DFT results

When AuAgIn8 (C222) is calculated with rSCAN (remark: doubtful: the k-mesh, or the interpolation on it, may be too coarse), the density of states within about 0.2 eV of the Fermi energy is 0.383 states/eV per atom.
When Ti3Al5 (Pmmm) ([100] axis strained uniaxially by -2%) is calculated with PBEsol, the density of states within about 0.2 eV of the Fermi energy is 0.569 states/eV per atom, the elastic strain energy is 3.209 meV atom⁻¹ and the stress along the uniaxial loading direction (positive for tension) is -2.927 GPa.
When NbMoS3 (P21/m) (strained +0.75% in shear between [001] and [010]) is calculated with r²SCAN, the density of states within about 0.2 eV of the Fermi energy is 0.325 states/eV per atom, the elastic strain energy is 0.180 meV atom⁻¹ and the stress in shear is 0.439 GPa.
When TaSiC2 (P63mc) is calculated with PBE, the density of states within about 0.2 eV of the Fermi energy is 0.350 states/eV per atom.